First-principles data

Fe6AlGa intermetallic (space group P4/mmm, No. 123), 1:1 superlattice by AM05 (remark: doubtful: it includes the strain energy of another functional's geometry) → formation energy per atom -0.1 eV per atom
S1 Se1 Sn1 Zn1 (space group P3m1, No. 156) by r2SCAN+rVV10 → formation energy per atom -0.6 eV per atom
Co4Rh intermetallic (space group I4/m, No. 87) by MS-B86bl (remark: doubtful: it includes the strain energy of another functional's geometry) → formation energy per atom 0.0 eV per atom
Ge1 Si1 W1 Zr2 (space group P2/m, No. 10), 4:4 superlattice by PET-MAD-S 1.6 (machine-learned potential) → formation energy per atom -0.7 eV per atom